| compound | symmetry | system | method | remark | result |
|---|---|---|---|---|---|
| In4AlAs5 | Cm | uniaxial ε_[010] = +3%, ε_⊥ = 0 | GGA-PBEsol | - | mean distance to the nearest neighbour 2.585 Å; shortest distance from In to its first shell of neighbours 2.642 Å; longest distance from In to its first shell of neighbours 2.666 Å |
| GaS | - | sheet, biaxial strain ε_∥ = +4.5% | GGA-PBE | - | mean distance to the nearest neighbour 2.409 Å; height between the outermost atoms 4.499 Å; shortest distance from S to its first shell of neighbours 2.409 Å; longest distance from S to its first shell of neighbours 2.409 Å |
| CdTe | I-4m2 | fixed HgTe cell | GGA-PBEsol | doubtful: the k-mesh, or the interpolation on it, may be too coarse | mean distance to the nearest neighbour 3.042 Å; mean distance from the Cd site to its 6 nearest neighbours 3.054 Å |
| WMoSe3Te | P3m1 | uniaxial ε_[1-100] = -4.5%, ε_⊥ = 0 | rev-vdW-DF2 | - | mean distance to the nearest neighbour 2.546 Å; shortest distance from W to its first shell of neighbours 2.519 Å; longest distance from W to its first shell of neighbours 2.718 Å |
| tetragonal ZrO2 | - | uniaxial ε_[110] = +1%, ε_⊥ = 0 | GGA-PBE | - | mean distance to the nearest neighbour 2.081 Å; shortest distance from O to its first shell of neighbours 2.081 Å; longest distance from O to its first shell of neighbours 2.081 Å |
| Zr2TaMoC4 | C2/m | (100) in-plane biaxial strain of +3%, no out-of-plane cell relaxation | r²SCAN | - | mean distance to the nearest neighbour 2.295 Å; shortest distance from C to its first shell of neighbours 2.269 Å; longest distance from C to its first shell of neighbours 2.373 Å |
| CuAlAsI | R3m | fixed CuAlAsBr cell | PBE+D3(BJ) | - | mean distance to the nearest neighbour 2.483 Å; mean distance from the I site to its 3 nearest neighbours 2.808 Å |
| ZrS2 | P21/c | (001) in-plane biaxial strain of +2.4%, no out-of-plane cell relaxation | GGA-PBEsol | - | mean distance to the nearest neighbour 2.550 Å; shortest distance from Zr to its first shell of neighbours 2.509 Å; longest distance from Zr to its first shell of neighbours 2.739 Å |
| Zr2N2O | P21/m | (001) in-plane biaxial strain of +3%, no out-of-plane cell relaxation | GGA-PBE | - | mean distance to the nearest neighbour 2.122 Å; shortest distance from Zr to its first shell of neighbours 2.044 Å; longest distance from Zr to its first shell of neighbours 2.479 Å |
| MnBr2 | P-3m1 | fixed CoBr2 cell | rev-vdW-DF2 | - | mean distance to the nearest neighbour 2.636 Å; mean distance from the Mn site to its 6 nearest neighbours 2.636 Å |
| WS2 | - | sheet, +1.6% uniaxial strain in its plane, at right angles to a shortest lattice vector | GGA-PBE | - | mean distance to the nearest neighbour 2.420 Å; height between the outermost atoms 3.129 Å; shortest distance from W to its first shell of neighbours 2.420 Å; longest distance from W to its first shell of neighbours 2.433 Å; transverse strain in the plane -0.330 % |
| NbMo3S4Se4 | P3m1 | (0001) in-plane biaxial strain of +4.5%, no out-of-plane cell relaxation | PBE+D3(BJ) | - | mean distance to the nearest neighbour 2.506 Å; shortest distance from Nb to its first shell of neighbours 2.588 Å; longest distance from Nb to its first shell of neighbours 2.590 Å |
| Mn3Fe3Ga2 | Amm2 | +3% biaxial strain in the (010) plane, other dimensions held | GGA-PBEsol | - | mean distance to the nearest neighbour 2.455 Å; shortest distance from Mn to its first shell of neighbours 2.398 Å; longest distance from Mn to its first shell of neighbours 2.741 Å |
| Li2SrTaNbO7 | I4mm | uniaxial ε_[001] = -3%, ε_⊥ = 0 | GGA-PBEsol | - | mean distance to the nearest neighbour 2.018 Å; shortest distance from Li to its first shell of neighbours 2.025 Å; longest distance from Li to its first shell of neighbours 2.025 Å |
| BaSrIrO4 | I4mm | shear strain of +4.5% between the [100] and [001] directions | GGA-PBEsol | - | mean distance to the nearest neighbour 2.155 Å; shortest distance from Ba to its first shell of neighbours 2.524 Å; longest distance from Ba to its first shell of neighbours 2.893 Å |
| SnS2 | - | sheet, biaxial strain ε_∥ = +0.75% | GGA-PBEsol | - | mean distance to the nearest neighbour 2.577 Å; height between the outermost atoms 2.930 Å; shortest distance from Sn to its first shell of neighbours 2.577 Å; longest distance from Sn to its first shell of neighbours 2.577 Å |
| CoNiSn2 | Pmm2 | uniaxial ε_[100] = +2.4%, ε_⊥ = 0 | GGA-PBE | - | mean distance to the nearest neighbour 2.561 Å; shortest distance from Co to its first shell of neighbours 2.562 Å; longest distance from Co to its first shell of neighbours 3.085 Å |
| CeLaZn4 | Imm2 | (001) in-plane biaxial strain of +1.5%, no out-of-plane cell relaxation | GGA-PBEsol | - | mean distance to the nearest neighbour 2.752 Å; shortest distance from La to its first shell of neighbours 3.118 Å; longest distance from La to its first shell of neighbours 3.851 Å |
| TlAlSe2 | I4/mcm | on the lattice of TlGaSe2 | LDA | - | mean distance to the nearest neighbour 2.595 Å; mean distance from the Al site to its 4 nearest neighbours 2.408 Å |
| PdAuSn8 | C222 | (100) in-plane biaxial strain of +3%, no out-of-plane cell relaxation | r²SCAN | - | mean distance to the nearest neighbour 2.853 Å; shortest distance from Pd to its first shell of neighbours 2.824 Å; longest distance from Pd to its first shell of neighbours 2.872 Å |
| Bi5SbSeTe8 | - | sheet, uniaxially strained by +1.5% along a shortest lattice vector, transverse dimensions unchanged | GGA-PBEsol | - | mean distance to the nearest neighbour 3.044 Å; height between the outermost atoms 7.418 Å; shortest distance from Sb to its first shell of neighbours 2.949 Å; longest distance from Sb to its first shell of neighbours 3.157 Å |
| Cd2SSe | Cm | +1.5% shear strain between [100] and [010] | r²SCAN | - | mean distance to the nearest neighbour 2.584 Å; shortest distance from S to its first shell of neighbours 2.553 Å; longest distance from S to its first shell of neighbours 2.578 Å |
| FeAl2 | I4/mmm | fixed RuAl2 cell | GGA-PBEsol | - | mean distance to the nearest neighbour 2.564 Å; mean distance from the Fe site to its 14 nearest neighbours 2.772 Å |
| Pd2GeSi | P21/m | (001) in-plane biaxial strain of +2.4%, no out-of-plane cell relaxation | GGA-PBEsol | - | mean distance to the nearest neighbour 2.475 Å; shortest distance from Pd to its first shell of neighbours 2.444 Å; longest distance from Pd to its first shell of neighbours 3.083 Å |